compound; symmetry; method; result
MnV2O6; C2/m; r2SCAN+U; "V–O nearest-neighbor distance 1.64 Å; Mn–O nearest-neighbor distance 2.07 Å"
intermetallic La4Mg3Rh2; P2/m, no. 10; r²SCAN; "La–Rh nearest-neighbor distance 2.77 Å; Mg–Rh nearest-neighbor distance 3.05 Å"
SrCo3Si2; P6/mmm; r²SCAN; "Co–Si nearest-neighbor distance 2.30 Å; Sr–Si nearest-neighbor distance 3.13 Å"
Ca3Si2; P4/mbm; r²SCAN; "minimum Si–Si interatomic distance 2.40 Å; Ca–Si nearest-neighbor distance 3.14 Å"
CaZrNi2As2 (calcium zirconium nickel arsenide); P63/mmc, no. 194; r²SCAN; "Ni–As nearest-neighbor distance 2.29 Å; Zr–Ni nearest-neighbor distance 2.82 Å; Ca–As nearest-neighbor distance 3.08 Å"
PdSi2 (palladium silicide); Fm-3m, no. 225; r²SCAN; Pd–Si nearest-neighbor distance 2.50 Å
Cs2CaSnBr6 (cesium calcium tin bromide); Fm-3m, no. 225; r2SCAN+rVV10; "Ca–Br nearest-neighbor distance 2.83 Å; Sn–Br nearest-neighbor distance 2.91 Å; Cs–Br nearest-neighbor distance 4.06 Å"
Ti3AuC; Pm-3m; r²SCAN; "Ti–C nearest-neighbor distance 2.08 Å; Ti–Au nearest-neighbor distance 2.94 Å"